Computed values

Crystal  Symmetry  Case  Functional  Result
trigonal Ta3MoN2  P3m1  -3% (0001) biaxial strain  DFT-PBEsol  calculated band gap 0.00 eV
tetragonal HfMn2Ni9  I4/mmm  I4/mmm ordering, 67% unlike pairs  DFT-PBEsol  bulk modulus 203 GPa